## Ti5Si3 (P63/mcm), Ti vacancy
r²SCAN + transition-state theory with r²SCAN vibrations results
remark: this method missed its lab check on diffusion in compounds; uses lower magnetic states in which it wasn't relaxed
log10(D_defect,c / cm² s⁻¹) at 300 °C: -16.4

## gas-phase dissociative electron capture by [SnCl₂(thf)] producing Cl⁻ and neutral [SnCl(thf)], thf: tetrahydrofuran
r²SCAN-D4//ωB97X-D3(BJ) results
remark: not checked against measurements
thermochemical threshold at 0 K: 0.59 eV

## a-SiO₂ slab with 4.1 surface OH per nm², triethylaluminium adsorbed on a full inhibitor layer of (dimethylamino)trimethylsilane (bound by SiMe3(NMe2) + H* → SiC3H9* + C2H7N; 2.8 per nm²), less one molecule per cell,, 1.45 nm² cell
transition-state theory on HSE06-D3(BJ)//r²SCAN+rVV10 results
remark: not checked against measurements; one patch of a glass that a learned potential made; the slab has a lower form; with estimated vibrations
molecular desorption activation energy from the local Arrhenius slope at 250 °C: 1.02 eV
log10 k_des (k_des in s⁻¹) for desorption of the intact molecule at 150 °C: 7.3
log10 k_des (k_des in s⁻¹) for desorption of the intact molecule at 250 °C: 9.6
log10 k_des (k_des in s⁻¹) for desorption of the intact molecule at 350 °C: 11.2

## gaseous SiMe3(OtBu), name: (tert-butoxy)trimethylsilane
ωB97M-V//ωB97X-D3(BJ) results
contribution of oxygen 2p atomic orbitals to the molecular orbital that loses an electron on vertical ionization: 49 %
contribution of carbon 2p atomic orbitals to the molecular orbital that loses an electron on vertical ionization: 39 %
contribution of hydrogen 1s atomic orbitals to the molecular orbital that loses an electron on vertical ionization: 4 %
r_rms (ionized orbital, vertical ionization): 2.0 angstrom

## uncovered W(100) substrate, one impact of a neutral 25 eV He atom, incident along the normal, on a line that passes 0.81 Å from W at the top and 1.67 Å from W 1.5 Å below the top, slab at 0 K
r²SCAN molecular dynamics results
remark: not checked against measurements; one trajectory, not a mean
number of the slab's bonds left broken (between the atoms that remain, after relaxing): 0.00

## silicon carbide (P6₃mc), substitutional C on the Si site at the (6,2) double Shockley stacking fault on the (0001) plane, 4H polytype, Zhdanov numbers counted towards the Si face, charge 0, relative to its cubic site in the bulk
HSE06 on r²SCAN geometries (VASP) results
remark: not checked against measurements
E_site (cubic stacking, 0.9 Å from the fault midplane toward the anion face): 0.008 eV
relative energy of the site with local cubic stacking 1.6 Å from the fault midplane on the cation-face side: 0.010 eV

## a-In–Ga–Zn–O with cation ratio In:Ga:Zn = 1:3:6, O atom (bonded to 1 Ga and 3 Zn; 2.01 Å from the defect) at an O vacancy (charge +2; the missing O was bonded to 1 Ga and 2 Zn; nearest metals Zn at 1.9 Å, Ga at 2.4 Å, Zn at 2.5 Å, Ga at 2.8 Å and Zn at 3.6 Å)
r²SCAN results
remark: such values missed their lab check; a learned potential made the glass
¹⁷O C_Q: 4.71 MHz
electric field gradient asymmetry parameter: 0.64

## O⁻ + I channel of DEA to gaseous IO
B2GP-PLYP-D3(BJ)//ωB97X-D3(BJ) results
remark: not checked against measurements
thermochemical threshold at 0 K: 0.66 eV

## Si₀.₇₅Ge₀.₂₅(001) 2×1 surface with spectator H adatoms away from the reaction site, its in-plane lattice fixed to that of Si (−1.0% strain), reaction Cl* + H* → HCl(g) (recombinative desorption) at the two atoms of one dimer (Ge-Cl and Ge-H), 2.36 nm² cell
RPBE//r²SCAN+rVV10 results
remark: r2SCAN+rVV10 missed its lab check on barriers; one random arrangement of the alloy
E_act: 1.59 eV
Ea,rev (from adsorbed products): 0.06 eV
energetic span δE, max(Ej − Ei) with state j after state i, desorption included: 1.59 eV

## monoclinic hafnia, Ti atom occupying a Hf lattice site, charge -2, spin 1, about C1 symmetry, nucleus: Hf with 7 O at 1.97 to 2.29 Å, 3.92 Å from the atom with the most spin
HSE06 results
remark: hardly checked against measurements for such a metal; the isotropic part lacks core polarization
smallest-magnitude principal value of the ¹⁷⁷Hf hyperfine tensor: 1.83 MHz
¹⁷⁷Hf A-tensor eigenvalue of intermediate magnitude: 2.19 MHz
¹⁷⁷Hf HFC principal value Aii (greatest in magnitude): 2.34 MHz

## unsupported 2-cation-layer ZrO₂ (101) slab cleaved from the tetragonal P42/nmc phase, indexed on a 3.6 × 3.6 × 5.2 Å cell, with 4 H2O taken up on each face per 45 Å² cell
r²SCAN+rVV10 results
remark: not checked against measurements
energy above the monoclinic bulk (space group P21/c), with H₂O referenced to the free molecule at 0 K: -172.3 meV per cation
bulk energy of the parent phase with respect to monoclinic P21/c bulk: 60.9 meV per cation

## atomic carbon on Ir(111), 1.7 C atoms/nm², most stable site
rev-vdW-DF2 results
maximum atomic displacement d_max in the host: 0.12 angstrom
host deformation energy: 0.28 eV

## gaseous Hf(NCO), name: (isocyanato)hafnium
ωB97M-V//ωB97X-D3(BJ) results
remark: spin-contaminated
cation relaxation energy (E_relaxed − E_neutral geometry): -0.27 eV

## oxygen vacancy (V_O) in a-InGaZnO₄, 168-atom sample no. 8, Fermi level at the conduction band minimum, against ½O2
HSE06 results
remark: a learned potential made the glass; not checked against measurements
formation energy E^f[X^q] of the lowest-energy site, q = 0: 2.33 eV

## aqueous-phase Si–N bond cleavage by H2O, aided by F⁻, in the SiN_x model cluster Si(NH₂)₂(OH)-NHSiH₃, 3 further explicit waters, etchant at 1 mol/L, associative path
LC-ωPBE-D3(BJ)/SMD//B3LYP-D4 results
remark: this method missed its lab check
ΔG(INT4) vs. separated reactants (adduct, 25 °C): 21.6 kJ/mol
ΔG of TS5 (Si–N cleavage) vs. separated reactants at 25 °C: 44.0 kJ/mol
G(product complex) − G(separated reactants) at 25 °C: -6.0 kJ/mol

## amorphous In-Ga-Zn oxide (In:Ga:Zn = 5:1:6), O atom (bonded to 1 In and 3 Zn; 3.63 Å from the defect) at an O vacancy holding one H (charge +1; as H on metal; the missing O was bonded to 3 In; nearest metals In at 2.1 Å, In at 2.3 Å, In at 2.6 Å, In at 2.9 Å and In at 3.3 Å)
LAK on r²SCAN geometries results
remark: such values missed their lab check; a learned potential made the glass
¹⁷O C_Q: 1.41 MHz

## isolated neutral H–Mo atom pair, lowest electronic state found
scalar-relativistic r²SCAN results
highest occupied orbital eigenvalue εH at 0.6 Å: -4.29 eV
highest occupied orbital eigenvalue εH at 0.7 Å: -4.27 eV
highest occupied orbital eigenvalue εH at 0.8 Å: -4.31 eV
highest occupied orbital eigenvalue εH at 0.9 Å: -4.38 eV
highest occupied orbital eigenvalue εH at 1 Å: -4.46 eV
highest occupied orbital eigenvalue εH at 1.1 Å: -4.56 eV

## the gas-phase dissociation BMe2(NH2) → BMe2 + NH2
ωB97M-V//ωB97X-D3(BJ) results
remark: not checked against measurements
BDE at 0 K: 5.88 eV

## gas-phase fragmentation of the Mo(CF₃)F₅⁻ anion to F⁻ and neutral Mo(CF₃)F₄
ωB97M-V//ωB97X-D3(BJ) results
remark: not checked against measurements
dissociation energy (T = 0 K): 4.43 eV

## gaseous WH3Cp
PBE0-D3(BJ)//ωB97X-D3(BJ) results
remark: a ground state's spin is unsure; strong spin-orbit coupling is left out
spin-state splitting (singlet minus triplet): 0.3 kJ/mol

## L12 LuPt₃, r2SCAN structure
r²SCAN results
average carrier speed at the Fermi level: 5.33 ×10⁵ m/s

## H atom transfer from adsorbed SiHI₃ to the Si-terminated NiSi₂(111) surface, leaving SiI₃*
RPBE//rev-vdW-DF2 results
remark: not checked against measurements
surface reaction energy ΔE, each adsorbate in its own cell: -0.87 eV

## GaAl7N8 (Cm), interstitial W, an ordered alloy
DD-RSH-CAM results
remark: a lower state may be missing; spin-orbit coupling matters here, and is left out; less sure for a partly filled d or f shell; this method missed its lab check
(+/2+) charge transition level above the VBM: 3.65 eV
(+/2+) charge transition level below the CBM: 2.34 eV
(0/+) charge transition level above the VBM: 4.34 eV
(0/+) charge transition level below the CBM: 1.65 eV

## Ni₂TaAl (Fm3̄m)
TASK results
remark: not checked against measurements; the lattice has imaginary phonons at 295 K in one or more functionals
SF, summed over both spins: 25.6 Å⁻²
average carrier speed at the Fermi level: 4.57 ×10⁵ m/s
g(EF), electronic density of states per atom at the Fermi level: 0.479 states/(eV atom)